Calculated properties

Compound; Case; Method; Remark; Quadrupole coupling C_Q of ²H [MHz]; Field-gradient asymmetry η
amorphous indium-gallium oxide (2:1 In:Ga); "H atom (of a hydroxyl; nearest O at 0.973 and 2.42 Å; its O has In at 2.21 Å (which has 6 O), In at 2.27 Å (5 O), In at 2.33 Å (5 O)) at interstitial H (charge -1; as a hydroxyl; nearest metals In at 2.6 Å, In at 2.6 Å, In at 2.8 Å, In at 2.9 Å and In at 3.3 Å)"; HSE06 on r2SCAN geometries; "such values missed their lab check, which had only other elements; a learned potential made the glass; metals trap two of the electrons, and in HSE06 such forms are almost never as stable as charge +1"; 0.279; 0.04
amorphous indium-gallium oxide (1:5 In:Ga); "H atom (neighbours Ga at 1.61 Å (which has 4 O); nearest O at 2.43 and 2.59 Å) at an O vacancy with two H 3.9 and 4.1 Å away (charge 0; as two H on metals; the missing O was bonded to 3 Ga; the metals nearest to the vacant site are Ga at 2.1 Å, Ga at 2.1 Å, Ga at 2.8 Å, Ga at 2.9 Å and Ga at 2.9 Å)"; HSE06 on r2SCAN geometries; "such values missed their lab check, which had only other elements; a learned potential made the glass; includes a lasting rearrangement of the glass"; 0.059; 0.17
amorphous Ga-Zn oxide (Ga:Zn = 1:1); "H atom (of a hydroxyl; nearest O at 0.974 and 1.81 Å; its O has Zn at 1.96 Å (which has 4 O), Zn at 2.01 Å (4 O), Zn at 2.09 Å (4 O)) at an O vacancy holding two H (charge +2; as one H on metal and a hydroxyl; the missing O was bonded to 2 Ga and 1 Zn; nearest metals Ga at 1.8 Å, Zn at 2.2 Å, Ga at 2.9 Å, Zn at 3.1 Å and Ga at 3.2 Å)"; HSE06 on r2SCAN geometries; "such values missed their lab check, which had only other elements; a learned potential made the glass"; 0.264; 0.05
amorphous gallium-zinc oxide (1:2 Ga:Zn); "H atom (neighbours Zn at 1.66 Å (which has 3 O), Zn at 1.78 Å (4 O); nearest O at 2.53 and 2.67 Å) at an O vacancy holding one H (charge +1; as H on metal; the missing O was bonded to 4 Zn; nearest metals Zn at 1.7 Å, Zn at 2.0 Å, Zn at 2.2 Å, Zn at 2.7 Å and Zn at 3.2 Å)"; HSE06 on r2SCAN geometries; "such values missed their lab check, which had only other elements; a learned potential made the glass"; 0.055; 0.38
amorphous gallium-zinc oxide (5:1 Ga:Zn); "H atom (neighbours Ga at 1.57 Å (which has 3 O), Ga at 2.18 Å (4 O); nearest O at 2.48 and 2.58 Å) at an O vacancy holding two H (charge +2; as one H on metal and a hydroxyl; the missing O was bonded to 2 Ga and 1 Zn; nearest metals Ga at 1.8 Å, Ga at 2.1 Å, Zn at 2.5 Å, Ga at 2.9 Å and Ga at 3.1 Å)"; HSE06 on r2SCAN geometries; "such values missed their lab check, which had only other elements; a learned potential made the glass"; 0.087; 0.02
amorphous In-Ga-Zn-O (In:Ga:Zn = 2:1:3); "H atom (neighbours In at 1.97 Å (which has 5 O), In at 2.04 Å (5 O); nearest O at 2.52 and 2.69 Å) at an O vacancy holding one H (charge +1; as H on metal; the missing O was bonded to 4 In; nearest metals In at 2.1 Å, In at 2.2 Å, In at 2.4 Å, In at 2.7 Å and Zn at 3.0 Å)"; HSE06 on r2SCAN geometries; "such values missed their lab check, which had only other elements; a learned potential made the glass"; 0.038; 0.36
amorphous In-Ga-Zn-O (In:Ga:Zn = 1:2:1); "H atom (neighbours Ga at 1.57 Å (which has 3 O); nearest O at 2.72 and 2.76 Å) at an O vacancy holding one H (charge +1; as H on metal; the missing O was bonded to 2 Ga and 1 Zn; nearest metals Ga at 1.6 Å, Zn at 2.6 Å, Ga at 2.7 Å, Ga at 2.9 Å and Ga at 3.1 Å)"; HSE06 on r2SCAN geometries; "such values missed their lab check, which had only other elements; a learned potential made the glass"; 0.070; 0.08
amorphous In-Ga-Zn-O (In:Ga:Zn = 2:3:1); "H atom (neighbours Zn at 1.70 Å (which has 3 O), In at 1.91 Å (3 O); nearest O at 2.44 and 2.51 Å) at an O vacancy holding one H (charge -1; as H on metal; the missing O was bonded to 2 In, 1 Ga and 1 Zn; nearest metals In at 1.7 Å, Zn at 2.2 Å, Ga at 2.3 Å, In at 3.1 Å and Ga at 3.4 Å)"; DFT-r2SCAN; "such values missed their lab check, which had only other elements; a learned potential made the glass; it may ionize in a larger cell; metals trap two of the electrons, and in HSE06 such forms are almost never as stable as charge +1; the sign means little, as η is near 1"; -0.036; 1
am-Ga₂O₃; "H atom (neighbours Ga at 1.52 Å (which has 3 O); nearest O at 2.53 and 2.55 Å) at an O vacancy holding one H (charge -1; as H on metal; the missing O was bonded to 3 Ga; nearest metals Ga at 1.6 Å, Ga at 1.9 Å, Ga at 2.1 Å, Ga at 3.2 Å and Ga at 3.4 Å)"; DFT-r2SCAN; "such values missed their lab check, which had only other elements; a learned potential made the glass; metals trap two of the electrons"; 0.082; 0.03
amorphous In-Ga-Zn-O (In:Ga:Zn = 1:3:2); "H atom (of a hydroxyl; nearest O at 0.974 and 2.35 Å; its O has Ga at 1.95 Å (which has 5 O), Ga at 1.99 Å (5 O)) at interstitial H (charge +1; as a hydroxyl; nearest metals Ga at 2.5 Å, Ga at 2.5 Å, Ga at 3.3 Å, Zn at 3.4 Å and Ga at 3.5 Å)"; LAK on r2SCAN geometries; "such values missed their lab check, which had only other elements; a learned potential made the glass"; 0.274; 0.10
amorphous gallium-zinc oxide (1:5 Ga:Zn); "H atom (of a hydroxyl; nearest O at 0.971 and 2.36 Å; its O has Ga at 1.91 Å (which has 4 O), Zn at 2.08 Å (4 O), Zn at 2.18 Å (5 O)) at interstitial H (charge -1; as a hydroxyl; nearest metals Ga at 2.4 Å, Zn at 2.6 Å, Zn at 2.7 Å, Zn at 2.8 Å and Zn at 2.8 Å)"; DFT-r2SCAN; "such values missed their lab check, which had only other elements; a learned potential made the glass; metals trap two of the electrons, and in HSE06 such forms are almost never as stable as charge +1; includes a lasting rearrangement of the glass"; 0.282; 0.07
amorphous In2O3; "H atom (of a hydroxyl; nearest O at 0.978 and 1.97 Å; its O has In at 2.15 Å (which has 6 O), In at 2.20 Å (6 O), In at 2.29 Å (6 O)) at interstitial H (charge -1; as a hydroxyl; nearest metals In at 2.6 Å, In at 2.7 Å, In at 2.7 Å, In at 2.7 Å and In at 2.9 Å)"; LAK on r2SCAN geometries; "such values missed their lab check, which had only other elements; a learned potential made the glass; it may ionize in a larger cell; metals trap two of the electrons, and in HSE06 such forms are almost never as stable as charge +1"; 0.251; 0.08
amorphous indium-zinc oxide (1:3 In:Zn); "H atom (neighbours Zn at 1.67 Å (which has 3 O), Zn at 1.74 Å (4 O); nearest O at 2.51 and 2.56 Å) at an O vacancy with one H 2.2 Å away (charge -1; as H on metal; the missing O was bonded to 1 In and 3 Zn; the metals nearest to the vacant site are Zn at 1.6 Å, In at 1.9 Å, Zn at 2.1 Å, Zn at 2.2 Å and Zn at 3.2 Å)"; LAK on r2SCAN geometries; "such values missed their lab check, which had only other elements; a learned potential made the glass; the structure isn't a minimum in HSE06; it may ionize in a larger cell; metals trap two of the electrons, and in HSE06 such forms are almost never as stable as charge +1"; 0.049; 0.52
amorphous In-Ga-Zn-O (In:Ga:Zn = 3:1:2); "H atom (neighbours In at 2.09 Å (which has 5 O), In at 2.14 Å (5 O), In at 2.28 Å (5 O); nearest O at 2.62 and 2.63 Å) at an O vacancy holding two H (charge 0; as two H on metals; the missing O was bonded to 4 In; nearest metals In at 2.1 Å, In at 2.2 Å, In at 2.5 Å, In at 2.5 Å and Ga at 3.6 Å)"; HSE06 on r2SCAN geometries; "such values missed their lab check, which had only other elements; a learned potential made the glass"; 0.025; 0.60
amorphous In-Ga-Zn-O (In:Ga:Zn = 1:4:1); "H atom (neighbours Ga at 1.63 Å (which has 4 O), Zn at 1.80 Å (3 O); nearest O at 2.34 and 2.42 Å) at interstitial H (charge -1; as H on metal; nearest metals Ga at 1.6 Å, Zn at 1.8 Å, Ga at 2.8 Å, Ga at 2.9 Å and Ga at 3.0 Å)"; HSE06 on r2SCAN geometries; "such values missed their lab check, which had only other elements; a learned potential made the glass; usually not the lowest form at this charge"; 0.073; 0.19
amorphous indium-gallium oxide (1:2 In:Ga); "H atom (neighbours Ga at 1.63 Å (which has 3 O), In at 1.87 Å (4 O); nearest O at 2.48 and 2.66 Å) at interstitial H (charge -1; as H on metal; nearest metals Ga at 1.6 Å, In at 1.9 Å, Ga at 2.9 Å, Ga at 3.3 Å and In at 3.6 Å)"; DFT-r2SCAN; "such values missed their lab check, which had only other elements; a learned potential made the glass; usually not the lowest form at this charge"; 0.075; 0.39
amorphous gallium-zinc oxide (2:1 Ga:Zn); "H atom (of a hydroxyl; nearest O at 0.976 and 2.01 Å; its O has Ga at 2.00 Å (which has 5 O), Ga at 2.14 Å (5 O), Zn at 2.15 Å (4 O)) at interstitial H (charge -1; as a hydroxyl; nearest metals Ga at 2.5 Å, Zn at 2.6 Å, Ga at 2.7 Å, Zn at 2.7 Å and Zn at 2.9 Å)"; DFT-r2SCAN; "such values missed their lab check, which had only other elements; a learned potential made the glass; metals trap two of the electrons; includes a lasting rearrangement of the glass"; 0.259; 0.02
amorphous indium-gallium oxide (3:1 In:Ga); "H atom (neighbours In at 1.86 Å (which has 5 O), In at 1.91 Å (4 O); nearest O at 2.37 and 2.58 Å) at an O vacancy holding one H (charge +1; as H on metal; the missing O was bonded to 3 In and 1 Ga; nearest metals In at 2.0 Å, In at 2.1 Å, Ga at 2.1 Å, In at 2.7 Å and Ga at 3.7 Å)"; DFT-r2SCAN; "such values missed their lab check, which had only other elements; a learned potential made the glass"; 0.039; 0.76
amorphous InGaZnO4 of low density (4.75 g/cm³); "H atom (neighbours Zn at 1.73 Å (which has 3 O), In at 1.87 Å (3 O); nearest O at 2.65 and 2.69 Å) at an O vacancy with one H 4.3 Å away (charge +1; as H on metal; the missing O was bonded to 2 In and 1 Ga; the metals nearest to the vacant site are Ga at 1.9 Å, In at 2.4 Å, In at 2.9 Å, Zn at 3.3 Å and Zn at 4.0 Å)"; LAK on r2SCAN geometries; "such values missed their lab check, which had only other elements; a learned potential made the glass"; 0.052; 0.55
amorphous In-Ga-Zn oxide (In:Ga:Zn = 3:1:1); "H atom (of a hydroxyl; nearest O at 0.978 and 2.08 Å; its O has In at 2.12 Å (which has 6 O), In at 2.25 Å (5 O), In at 2.61 Å (6 O); H at 1.77 Å) at an O vacancy holding two H (charge +2; as one H on metal and a hydroxyl; the missing O was bonded to 1 In and 2 Ga; nearest metals Ga at 1.9 Å, Ga at 2.2 Å, In at 2.8 Å, In at 3.4 Å and In at 3.5 Å)"; LAK on r2SCAN geometries; "such values missed their lab check, which had only other elements; a learned potential made the glass"; 0.258; 0.02
amorphous In-Ga-Zn-O (In:Ga:Zn = 1:1:2); "H atom (neighbours Ga at 1.64 Å (which has 4 O), In at 2.21 Å (4 O); nearest O at 2.40 and 2.51 Å) at interstitial H (charge -1; as H on metal; nearest metals Ga at 1.6 Å, In at 2.2 Å, Zn at 2.6 Å, Zn at 2.7 Å and Ga at 3.6 Å)"; LAK on r2SCAN geometries; "such values missed their lab check, which had only other elements; a learned potential made the glass; usually not the lowest form at this charge; includes a lasting rearrangement of the glass"; 0.053; 0.41
amorphous In-Ga-Zn-O (In:Ga:Zn = 2:1:2); "H atom (neighbours Ga at 1.61 Å (which has 3 O), Zn at 1.86 Å (4 O); nearest O at 2.78 and 2.83 Å) at an O vacancy holding one H (charge +1; as H on metal; the missing O was bonded to 2 Ga and 1 Zn; nearest metals Ga at 1.7 Å, Zn at 2.1 Å, Ga at 2.8 Å, Zn at 2.9 Å and In at 3.4 Å)"; DFT-r2SCAN; "such values missed their lab check, which had only other elements; a learned potential made the glass; includes a lasting rearrangement of the glass"; 0.077; 0.13
amorphous indium-zinc oxide (5:1 In:Zn); "H atom (neighbours Zn at 1.62 Å (which has 3 O), In at 1.90 Å (5 O); nearest O at 2.72 and 2.77 Å) at an O vacancy holding one H (charge +1; as H on metal; the missing O was bonded to 2 In and 1 Zn; nearest metals Zn at 1.9 Å, In at 2.2 Å, In at 2.6 Å, Zn at 2.7 Å and In at 3.3 Å)"; LAK on r2SCAN geometries; "such values missed their lab check, which had only other elements; a learned potential made the glass; includes a lasting rearrangement of the glass"; 0.070; 0.35
amorphous In-Ga-Zn oxide (In:Ga:Zn = 10:1:1); "H atom (neighbours In at 1.86 Å (which has 3 O), In at 2.07 Å (5 O); nearest O at 2.54 and 2.64 Å) at an O vacancy with one H 2.5 Å away (charge -1; as H on metal; the missing O was bonded to 2 In and 1 Ga; the metals nearest to the vacant site are In at 1.4 Å, Ga at 1.6 Å, In at 2.2 Å, In at 3.2 Å and In at 3.5 Å)"; DFT-r2SCAN; "such values missed their lab check, which had only other elements; a learned potential made the glass; metals trap two of the electrons, and in HSE06 such forms are almost never as stable as charge +1"; 0.036; 0.67
amorphous indium-zinc oxide (1:2 In:Zn); "H atom (neighbours In at 1.80 Å (which has 4 O); nearest O at 2.71 and 2.73 Å) at an O vacancy holding two H (charge 0; as two H on metals; the missing O was bonded to 1 In and 3 Zn; nearest metals Zn at 1.9 Å, Zn at 2.0 Å, In at 2.1 Å, Zn at 2.7 Å and Zn at 2.9 Å)"; HSE06 on r2SCAN geometries; "such values missed their lab check, which had only other elements; a learned potential made the glass"; 0.052; 0.04
amorphous In-Ga-Zn-O (In:Ga:Zn = 1:1:4); "H atom (of a hydroxyl; nearest O at 0.965 and 2.67 Å; its O has Zn at 2.05 Å (which has 4 O), Zn at 2.12 Å (5 O), Zn at 2.13 Å (5 O)) at interstitial H (charge -1; as a hydroxyl; nearest metals Zn at 2.5 Å, Zn at 2.5 Å, In at 2.7 Å, Zn at 2.7 Å and Zn at 2.8 Å)"; DFT-r2SCAN; "such values missed their lab check, which had only other elements; a learned potential made the glass; metals trap two of the electrons, and in HSE06 such forms are almost never as stable as charge +1; includes a lasting rearrangement of the glass"; 0.306; 0.02
amorphous indium-gallium oxide (1:1 In:Ga); "H atom (neighbours In at 1.79 Å (which has 4 O), In at 2.01 Å (4 O); nearest O at 2.52 and 2.67 Å) at an O vacancy holding two H (charge +2; as one H on metal and a hydroxyl; the missing O was bonded to 3 In and 1 Ga; nearest metals In at 2.0 Å, In at 2.2 Å, Ga at 2.4 Å, In at 2.8 Å and In at 3.8 Å)"; HSE06 on r2SCAN geometries; "such values missed their lab check, which had only other elements; a learned potential made the glass"; 0.068; 0.16
amorphous In-Ga-Zn-O (In:Ga:Zn = 2:1:1); "H atom (of a hydroxyl; nearest O at 0.983 and 2.06 Å; its O has Zn at 2.00 Å (which has 4 O), In at 2.26 Å (5 O), In at 2.40 Å (5 O)) at interstitial H (charge +1; as a hydroxyl; nearest metals Zn at 2.6 Å, In at 2.7 Å, In at 3.0 Å, In at 3.0 Å and In at 3.0 Å)"; DFT-r2SCAN; "such values missed their lab check, which had only other elements; a learned potential made the glass; includes a lasting rearrangement of the glass"; 0.244; 0.05
amorphous indium-zinc oxide (1:1 In:Zn); "H atom (of a hydroxyl; nearest O at 0.987 and 1.81 Å; its O has In at 2.19 Å (which has 5 O), In at 2.27 Å (6 O), In at 2.29 Å (6 O)) at interstitial H (charge +1; as a hydroxyl; nearest metals In at 2.6 Å, In at 2.7 Å, In at 2.8 Å, Zn at 3.0 Å and In at 3.1 Å)"; HSE06 on r2SCAN geometries; "such values missed their lab check, which had only other elements; a learned potential made the glass"; 0.233; 0.02
amorphous In-Ga-Zn-O (In:Ga:Zn = 5:1:6); "H atom (of a hydroxyl; nearest O at 0.972 and 2.47 Å; its O has Zn at 2.02 Å (which has 4 O), In at 2.12 Å (5 O), In at 2.37 Å (6 O); H at 1.73 Å) at two interstitial H from a split H2 (charge 0; as one H on metal and a hydroxyl; the metals nearest to either H are Zn at 1.7 Å, Zn at 1.8 Å, In at 2.7 Å, Zn at 2.7 Å and Zn at 2.7 Å)"; DFT-r2SCAN; "such values missed their lab check, which had only other elements; a learned potential made the glass"; 0.279; 0.01
amorphous In-Ga-Zn-O (In:Ga:Zn = 4:1:1); "H atom (neighbours Zn at 1.64 Å (which has 3 O), In at 2.06 Å (6 O); nearest O at 2.56 and 2.63 Å; H at 2.09 Å) at an O vacancy holding two H (charge 0; as two H on metals; the missing O was bonded to 3 In and 1 Zn; nearest metals In at 2.2 Å, Zn at 2.2 Å, In at 2.3 Å, In at 2.5 Å and Ga at 3.2 Å)"; DFT-r2SCAN; "such values missed their lab check, which had only other elements; a learned potential made the glass"; 0.047; 0.50
amorphous In-Ga-Zn oxide (In:Ga:Zn = 1:3:6); "H atom (of a hydroxyl; nearest O at 0.976 and 1.76 Å; its O has Zn at 1.95 Å (which has 3 O), Zn at 2.00 Å (4 O), Zn at 2.22 Å (5 O)) at interstitial H (charge -1; as a hydroxyl; nearest metals Zn at 2.4 Å, Ga at 2.4 Å, Zn at 2.5 Å, Zn at 2.6 Å and Ga at 2.6 Å)"; LAK on r2SCAN geometries; "such values missed their lab check, which had only other elements; a learned potential made the glass; metals trap two of the electrons, and in HSE06 such forms are almost never as stable as charge +1; includes a lasting rearrangement of the glass"; 0.251; 0.02